Calculated properties

| Formula | Space group | Theory | Mass density [g/cc] | Energy relative to competing phases [meV per atom] |
|---|---|---|---|---|
| NbBr2Cl2 | Immm, no. 71 | r2SCAN+D4 | 3.92 | -9 |